DFT results

wurtzite AlN (P63mc), Ge on Al's site next to Zr on Al's site, charge 0, atom: Zr with 4 N at 2.01 to 2.14 Å, part of the defect by r2SCAN meta-GGA → net Bader charge on Zr in the ground state 2.24 e
ordered Hf0.5Zr0.5O2 (Pc, monoclinic), O–Ta complex (O_{i}–Ta_{Hf}), polar orthorhombic phase, Hf and Zr in alternate (001) planes, charge +1, on the O site with 2 Zr at 2.04 to 2.16 Å and 1 Hf at 2.13 Å, atom: Zr with 8 O at 2.09 to 2.34 Å, 2.1 Å from the defect by r2SCAN meta-GGA → net Bader charge on Zr in the ground state 2.67 e, Zr Bader charge variation ΔQ with respect to the perfect lattice 0.00 e
monoclinic ZrO2 (P21/c), Sr on Zr's site next to interstitial H, charge -1, atom: Zr with 7 O at 2.13 to 2.19 Å and 1 H at 2.31 Å, 2.3 Å from the defect by r2SCAN meta-GGA → net Bader charge on Zr in the ground state 2.65 e, Zr Bader charge variation ΔQ with respect to the perfect lattice -0.01 e
Ni2Al3 (P-3m1), Zr on Al's site, the lowest of the inequivalent sites by r2SCAN meta-GGA → Bader charge on Zr 1.49 e, Zr magnetic moment 0 μ_B, relaxation volume ΔV_rel 10.0 Å3, minimum Zr-Ni distance 2.47 Å, minimum Zr-Al distance 2.85 Å